First-principles data

Within DFT (LDA), ZrSSe/SnSe2 heterobilayer (top/bottom) in AbC/BaC stacking, upper layer Se-Zr-S bottom to top (stacking listed bottom to top, anions in uppercase, layers strained to a common in-plane lattice constant) (remark: not checked against measurements) is found to have a total energy relative to the AbC AcB stacking of -18.50 meV per unit cell, an interlayer distance between facing atomic planes of 2.831 angstrom, a potential step (top vacuum minus bottom vacuum) of -62.4 mV, an ω_shear (rigid layers) of 18.3 1/cm and a LB mode frequency (rigid-layer approximation) of 35.2 1/cm.